Computed values

When lone hafnium atom on a free-standing one-layer 1H-MoS2 membrane with one vacant S column (two S atoms missing) (where it lands) is calculated with r2SCAN+rVV10 (remark: this method missed its lab check), the out-of-plane distance from the center plane of the sheet is 1.91 Å.
We ran r2SCAN+rVV10 on one Y atom on a free-standing pristine MoS2 monolayer with the trigonal prismatic 1H structure (where it lands) (remark: this method missed its lab check) and found that its out-of-plane distance from the center plane of the sheet is 2.96 Å.
We ran r2SCAN+rVV10 on Mg single atom on pristine InSe monolayer, free-standing (where it lands) (remark: this method missed its lab check) and found that its out-of-plane distance from the center plane of the sheet is 4.27 Å.
When a single Ti adatom on free-standing pristine graphene under 2% biaxial tensile strain (where it lands) is calculated with r2SCAN+rVV10 (remark: this method missed its lab check), the out-of-plane distance from the center plane of the sheet is 1.83 Å.
We ran r2SCAN+rVV10 on one K atom adsorbed on free-standing monolayer graphene with a pentagon-heptagon grain boundary of tilt angle 21.8° (at the transition state for passing through) and found that its out-of-plane distance from the center plane of the sheet is 0.05 Å, its Bader charge on the K atom is 0.73 e, its distance of closest approach between K and C atoms is 2.07 Å and its deformation energy of the sheet is 10.72 eV.
We ran r2SCAN+rVV10 on one Ga atom on free-standing nanoporous graphene with a pore made by removing one carbon hexagon, its 6 rim atoms replaced by O (where it lands) (remark: this method missed its lab check) and found that its out-of-plane distance from the center plane of the sheet is 0.00 Å.
We ran r2SCAN+rVV10 on one Ag atom on free-standing monolayer 1H-WS2 with two S vacancies, one in each face and as close as they can be (at the transition state for passing through) and found that its out-of-plane distance from the center plane of the sheet is 0.00 Å, its Bader charge on the Ag atom is -0.36 e, its Hirshfeld spin population of Ag, N↑ − N↓ is 0.11 μ_B, its net spin magnetization is 1 μ_B, its distance of closest approach between Ag and W atoms is 2.49 Å and its deformation energy of the sheet is 6.04 eV.
When Na single atom on pristine GaS monolayer, free-standing (where it lands) is calculated with r2SCAN+rVV10 (remark: this method missed its lab check), the out-of-plane distance from the center plane of the sheet is 4.17 Å.
When Al single atom on pristine InSe monolayer, free-standing (at the transition state for passing through) is calculated with r2SCAN+rVV10, the out-of-plane distance from the center plane of the sheet is 0.00 Å, the Bader charge on the Al atom is 0.89 e, the distance of closest approach between Al and Se atoms is 2.56 Å, the distance of closest approach between Al and In atoms is 2.83 Å and the deformation energy of the sheet is 1.18 eV.
We ran r2SCAN+rVV10 on single Cr atom on freestanding pristine monolayer 1T-ZrS2 (at the transition state for passing through) and found that its out-of-plane distance from the center plane of the sheet is 0.00 Å, its Bader charge on the Cr atom is 0.90 e, its distance of closest approach between Cr and S atoms is 2.35 Å, its distance of closest approach between Cr and Zr atoms is 2.62 Å and its deformation energy of the sheet is 3.59 eV.
When single Ir atom on freestanding pristine monolayer 1T-HfS2 (where it lands) is calculated with r2SCAN+rVV10 (remark: this method missed its lab check), the out-of-plane distance from the center plane of the sheet is 1.94 Å.
When one Rh atom on free-standing monolayer 1H-MoS2 with a 21.8° tilt boundary of pentagons and heptagons, with Mo-Mo bonds (where it lands) is calculated with r2SCAN+rVV10 (remark: this method missed its lab check), the out-of-plane distance from the center plane of the sheet is 1.31 Å.
When lone cobalt atom on a free-standing one-layer 1H-WSe2 membrane with one vacant Se column (two Se atoms missing) (where it lands) is calculated with r2SCAN+rVV10 (remark: this method missed its lab check), the out-of-plane distance from the center plane of the sheet is 1.84 Å.
When one silver atom on free-standing graphene with a single carbon vacancy whose 3 rim atoms are replaced by nitrogen (where it lands) is calculated with r2SCAN+rVV10 (remark: this method missed its lab check), the out-of-plane distance from the center plane of the sheet is 1.80 Å.
When one Se atom on free-standing monolayer h-BN with a divacancy (where it lands) is calculated with r2SCAN+rVV10 (remark: bonds of the sheet break open), the vertical distance from the central plane of the sheet is 0.72 Å, the Se Bader charge is 0.14 e, the magnetic moment in the PAW sphere of Se is 0.00 μB, the minimum Se(guest)–B(sheet) distance is 2.02 Å, the minimum Se(guest)–N(sheet) distance is 2.07 Å and the maximal single-atom displacement in the host sheet is 0.55 Å.
When one Ni atom on free-standing pristine monolayer 1H-MoTe2 (where it lands) is calculated with r2SCAN+rVV10 (remark: this method missed its lab check), the out-of-plane distance from the center plane of the sheet is 0.62 Å.
We ran rev-vdW-DF2 on lone vanadium atom on a free-standing one-layer 1H-TaS2 membrane with one vacant S column (two S atoms missing) (where it lands) (remark: the same calculation in r2SCAN+rVV10 missed its lab check) and found that its out-of-plane distance from the center plane of the sheet is 1.95 Å.
When single Hf atom on freestanding 1T-SnS2 monolayer with two S vacancies at nearest sites on opposite faces (at the transition state for passing through) is calculated with r2SCAN+rVV10, the out-of-plane distance from the center plane of the sheet is 1.10 Å, the Bader charge on the Hf atom is 1.64 e, the Hirshfeld spin population of Hf, N↑ − N↓ is 0.00 μ_B, the net spin magnetization is 0 μ_B, the distance of closest approach between Hf and S atoms is 2.33 Å and the distance of closest approach between Hf and Sn atoms is 2.94 Å.
We ran r2SCAN+rVV10 on single Ta atom on freestanding pristine monolayer 1T-SnS2 (where it lands) (remark: this method missed its lab check) and found that its out-of-plane distance from the center plane of the sheet is 1.81 Å.
We ran r2SCAN+rVV10 on one Re atom on freestanding graphene containing a 55-77 Stone-Wales defect (at the transition state for passing through) and found that its out-of-plane distance from the center plane of the sheet is 1.26 Å, its Bader charge on the Re atom is 1.09 e, its Hirshfeld spin population of Re, N↑ − N↓ is 0.92 μ_B, its net spin magnetization is 1 μ_B, its distance of closest approach between Re and C atoms is 1.98 Å and its deformation energy of the sheet is 7.43 eV.
When one palladium adatom on unsupported graphene with a 555–777 reconstructed divacancy (where it lands) is calculated with r2SCAN+rVV10 (remark: this method missed its lab check), the out-of-plane distance from the center plane of the sheet is 1.98 Å.
When single Mn atom on suspended h-BN monolayer with a tetravacancy centred on one N whose 6 edge atoms are each terminated by one H (at the transition state for passing through) is calculated with r2SCAN+rVV10, the out-of-plane distance from the center plane of the sheet is 0.00 Å, the Bader charge on the Mn atom is 0.28 e, the Hirshfeld spin population of Mn, N↑ − N↓ is 4.49 μ_B, the net spin magnetization is 5 μ_B, the distance of closest approach between Mn and N atoms is 2.15 Å and the deformation energy of the sheet is 0.83 eV.
When lone molybdenum atom on a free-standing one-layer 1H-MoS2 membrane with one vacant S column (two S atoms missing) (at the transition state for passing through) is calculated with r2SCAN+rVV10, the out-of-plane distance from the center plane of the sheet is 0.40 Å, the Bader charge on the Mo atom is 0.26 e, the Hirshfeld spin population of Mo, N↑ − N↓ is 0.00 μ_B, the net spin magnetization is 0 μ_B, the shortest Mo-Mo distance is 2.19 Å and the distance of closest approach between Mo and S atoms is 2.67 Å.
When lone ruthenium atom on a free-standing one-layer 1H-NbS2 membrane with one vacant S column (two S atoms missing) (where it lands) is calculated with rev-vdW-DF2 (remark: the same calculation in r2SCAN+rVV10 missed its lab check), the out-of-plane distance from the center plane of the sheet is 1.18 Å.